Simulation summary

beta-Ga2O3 (C2/m), Ca on Ga's site next to Ge on Ga's site, charge +1, spin 1/2, on the Ga site with 4 O at a mean 1.84 Å and the Ga site with 6 O at a mean 2.00 Å, about C1 symmetry by HSE06 → total net spin on calcium atoms 0.00 electrons, total net spin on gallium atoms -0.01 electrons, total net spin on germanium atoms 0.00 electrons, total net spin on oxygen atoms 1.02 electrons
monoclinic hafnium(IV) oxide (P2_1/c), complex formed by Ca replacing Hf and Zr replacing Hf, spin-1/2 center with charge -1 and roughly C1 symmetry by DD-PBE0 on HSE06 geometries (remark: this charge is never the stable one) → total net spin on calcium atoms 0.01 electrons, total net spin on hafnium atoms -0.02 electrons, total net spin on oxygen atoms 1.01 electrons, total net spin on zirconium atoms 0.00 electrons
rutile SnO2 (P42/mnm), Ca on Sn's site, charge +1, spin 3/2, about Cs symmetry by r²SCAN on HSE06 geometries (remark: the ground state is unsure) → total net spin on calcium atoms -0.01 electrons, total net spin on oxygen atoms 3.08 electrons, total net spin on tin atoms -0.06 electrons